Q: What does PET-MAD-S 1.6 (machine-learned potential) give for the Ge_{As} defect (next to 1 B) in trigonal Al2BAs3 (P3m1) (sublattice concentration 1/12)?
A: The substitution energy is 1.88 eV.

Task: estimate the MACE-MPA-0 (machine-learned potential) result for monoclinic CSi5 (C2/m).
Answer: bulk modulus 76 GPa

Task: estimate the DFT (PBE) result for a sheet of InGa2Te3 (remark: doubtful: it includes the strain energy of another functional's geometry).
Answer: energy of mixing from GaTe and InTe as such sheets 7.055 meV/atom

Task: estimate the r2SCAN meta-GGA result for a (11-20) film of CoPdNi (roughly 8 Å in thickness, outermost Pd sites occupied by In).
Answer: net magnetic moment 0.95 μB/atom

Task: estimate the PET-OMat-S (machine-learned potential) result for the neutral Se_{i} defect in orthorhombic HfSiSe (Pmmn) ((100) biaxial strain ε = -1%, 24-atom cell, relative to the pure elements).
Answer: formation energy 5.64 eV

Task: estimate the DFT (PBE) result for rhombohedral ordered MgSn0.5Ge0.5O3 (R3).
Answer: formation energy -2.08 eV/atom

Task: estimate the SCAN result for the (100) surface of MgZnO2 (Pmn21) (9.8 Å film).
Answer: ionization energy 5.98 eV

Q: What does AM05 give for C substituting for N (site 3 of 3) in BaSi6N8 (Imm2) (1 in 16)?
A: The net spin moment of the cell is 0.999 μB and the largest spin moment on one atom is 0.329 μB.